Simulation summary

Crystal; Space group; Functional; Volume [Å³ per atom]
tetragonal RbN; P4/nmm; r²SCAN; 36.7
Zr2CO2; C2/m; r2SCAN+rVV10; 12.6
triclinic KV₆Se₈; P1; r2SCAN+rVV10; 20.1
tetragonal CaFeScO₄; P4/nmm; r2SCAN+U; 12.8
trigonal MgCoPdO₃; P3m1; r2SCAN+U; 10.0
hexagonal Ti₃NbGe₂; P6₃/mcm; r²SCAN; 16.2
orthorhombic MgZrN₂; Pmmn; r²SCAN; 11.4
TiTa3Mn8; P3m1; r²SCAN; 14.1